First-principles data

| crystal | space group | case | method | remark | smallest-magnitude principal value of the ¹⁷⁷Hf hyperfine tensor [MHz] | hafnium-177 hyperfine interaction tensor eigenvalue with the middle absolute value [MHz] | principal component of A(¹⁷⁷Hf) with the largest absolute value [MHz] |
|---|---|---|---|---|---|---|---|
| monoclinic HfO2 | P21/c | interstitial Ru, charge +3, spin 1/2, about Ci symmetry, nucleus: Hf with 7 O at 2.03 to 2.28 Å and 1 Ru at 2.58 Å, 2.58 Å from the atom with the most spin, mean of 2 alike | HSE06 | hardly checked against measurements for such a metal; the isotropic part lacks core polarization | -3.08 | -3.54 | -3.77 |
| zircon-type HfSiO4 | - | point defect B(Si), charge +1, spin 1, about C2v symmetry, nucleus: Hf with 8 O at 2.11 to 2.28 Å, 3.99 Å from the atom with the most spin | HSE06 | a lower, rearranged state exists; the isotropic part lacks core polarization | -3.94 | -5.40 | -5.48 |